DFT results

Calculations on LiAg2AsSe4 (space group I-42m) with r2SCAN+rVV10 yield a net spin moment of 0.00 μ_B/atom.
Calculations on tetragonal Ti4MoSe4 (titanium molybdenum selenide) (space group I4/m, no. 87) with r2SCAN, from the optical spectrum yield a plasma frequency ω_p of the free electrons of 2.43 eV.
With r2SCAN+U, we obtain for mullite-type Bi2Fe2Ga2O9 a bulk modulus B of 95 GPa.
Calculations on triclinic Al2O12Si4 (space group P-1, no. 2) with Boltzmann equation in r2SCAN+rVV10 yield a wave-like tunneling fraction of the lattice thermal conductivity at 300 K from the Boltzmann transport equation with r2SCAN of 2.30 %, a lattice thermal conductivity anisotropy ratio κ_max/κ_min at 300 K (BTE, r2SCAN) of 12.58, a minimum principal component of κ_ph(300 K) from the BTE at the r²SCAN level of 2.45 W m-1 K-1, an average phonon linewidth-to-frequency ratio at 300 K from the Boltzmann transport equation with r2SCAN of 1.00 % and a direction-averaged lattice thermal conductivity κ_L at 300 K from dispersion-corrected r2SCAN of 19.7 W m-1 K-1.
Calculations on Sm4IrTl (space group F-43m) with anisotropic Eliashberg theory in r2SCAN yield an anisotropic Migdal–Eliashberg critical temperature T_c calculated with r²SCAN of 0.9 K.
Calculations on tetragonal Ba5Y8Mn4O21 (barium yttrium manganese oxide) (space group I4/m, no. 87) with r2SCAN+U yield a shear modulus of elasticity of 61 GPa and a Young's modulus of elasticity of 156 GPa.
With hybrid DFT (HSE06), we obtain for tetragonal AgGaGeSe4 (space group I-4, no. 82) (carriers: holes) a smallest eigenvalue of the HSE06 hole effective mass tensor of 0.97 m₀, a m_h* in the heaviest direction (HSE06) of 1.13 m₀, an assured m*_DOS,h (HSE06) of 1.02 m₀, a N_v*K* for holes (HSE06) of 1.4, an assured HSE06 complexity factor for holes of 1.1 and a smallest HSE06-calculated vertical energy distance from the hole band to the next band near the VB edge of 0.04 eV.
With DFT (r2SCAN), we obtain for rhombohedral LaAgO2 (lanthanum silver oxide) (space group R-3m, no. 166) a lattice thermal conductivity along the a axis at 300 K from the Boltzmann transport equation with r2SCAN of 7.95 W m-1 K-1, a κ_L along b at 300 K (r2SCAN, phonon BTE) of 7.95 W m-1 K-1, a lattice thermal conductivity along [001] at 300 K obtained by solving the BTE with r2SCAN force constants of 9.46 W m-1 K-1, a phonon MFP at 50% of cumulative κ_L at 300 K from the Boltzmann transport equation with r2SCAN of 40.0 nm, a lattice contribution to the thermal conductivity at 300 K (directional average, single isotope per element, r2SCAN + BTE) of 8.49 W m-1 K-1 and a fractional four-phonon contribution to the inverse lifetime of heat-carrying phonons at 300 K from Boltzmann transport theory at the r2SCAN level of 13.3 %.
With r2SCAN+rVV10, we obtain for orthorhombic N2OZr2 (space group Ibca, no. 73) a bulk modulus B of 220 GPa.
Calculations on orthorhombic CdO5Si2 (space group Pbam, no. 55) with DFT (r2SCAN) yield a net spin moment of 0.00 μ_B/atom.
Calculations on tetragonal Sc-Co-In compound Sc2CoIn (space group P4/mmm, no. 123) with r2SCAN+rVV10, from the optical spectrum yield a plasma frequency ω_p of the free electrons of 4.06 eV.
With DFT (r2SCAN), we obtain for the (1 1 1) surface of cubic Mn-Fe compound Mn7Fe (space group Fm-3m, no. 225) a γ_surf of 1.80 J/m².
Calculations on orthorhombic lanthanum orthotantalate with DFT (r2SCAN) yield a net spin moment of 0.00 μ_B/atom.
Calculations on triclinic Bi2FeGaO6 (bismuth iron gallium oxide) (space group P1, no. 1) (temperature: 300, mass of: Bi, mass: 70.0) with Boltzmann equation in r2SCAN+U, with Bi's mass set to 70 yield an average phonon linewidth-to-frequency ratio at 300 K from the r2SCAN+U Boltzmann transport equation with the mass of one element modified of 7.55 %, a coherence fraction κ_C/κ_L at 300 K (r2SCAN+U, BTE, one element's mass changed) of 28.28 %, a τ_4ph⁻¹/τ_tot⁻¹ of heat-carrying modes (300 K, BTE, r²SCAN+U, modified mass for one element) of 22.3 % and a Λ_50 at 300 K (phonon BTE, r2SCAN+U, mass of one element changed) of 15.9 nm.
Calculations on the (1 1 2) surface of orthorhombic Mo-Cr compound MoCr3 (space group Cmcm, no. 63) with DFT (r2SCAN) yield a γ_surf of 2.93 J/m².
Calculations on chalcopyrite AgGaSe2 (space group I-42d) with r2SCAN+rVV10 yield a maximum directional lattice thermal conductivity at 300 K from the Boltzmann transport equation with r2SCAN of 0.71 W m-1 K-1.
With DFT (r2SCAN), we obtain for orthorhombic ScTi2N3 (scandium titanium nitride) (space group Immm, no. 71) a ΔE_f of -2.01 eV/atom.
With DFT (r2SCAN), we obtain for monoclinic Pd5Ge2 (palladium germanide) (space group C2/c, no. 15) a ΔE_f of -0.43 eV/atom.
With phonons alone in r2SCAN, at 300 K, we obtain for rhombohedral Sc4N3 (scandium nitride) (space group R-3m, no. 166) an electron mean free path λ at 300 K (r2SCAN, with any SOC correction) of 12.0 nm and a phonon-limited electrical resistivity at 300 K (r2SCAN, including any spin-orbit correction) of 23.16 μΩ-cm.
With r2SCAN's bands with HSE06's correction to the gap (with spin-orbit coupling), we obtain for tetragonal Ga2GeTe (space group I-42d, no. 122) (temperature: 900, carriers: electrons, doping: 19) a calculated E_g (with SOC) of 0.86 eV.
Calculations on cubic Sr-Nd-Pt compound SrNdPt4 (space group F-43m, no. 216) with DFT (r2SCAN) yield an imaginary part of the interband dielectric function averaged over 800–2500 nm of 33.1, an average 700–1350 nm optical absorption per particle volume for a small spherical nanoparticle in water of 4.5 μm² per μm³ and an average 400–700 nm optical absorption per particle volume for a small spherical nanoparticle in water of 15.6 μm² per μm³.
Calculations on spinel MnCr2S4 (space group Fd-3m) (temperature: 300) with DFT (r2SCAN) yield a fractional four-phonon contribution to the inverse lifetime of heat-carrying phonons at 300 K from Boltzmann transport theory at the r2SCAN level of 5.0 % and a phonon MFP at 50% of cumulative κ_L at 300 K from the Boltzmann transport equation with r2SCAN of 127.5 nm.
Calculations on monoclinic Co4MnS8 (cobalt manganese sulfide) (space group C2/m, no. 12) with DFT (r2SCAN) yield a shear modulus of elasticity of 45 GPa and a Young's modulus of elasticity of 111 GPa.
Calculations on the (112) surface of W2B (space group I4/mcm) with DFT (r2SCAN) yield a work function Φ of 4.20 eV.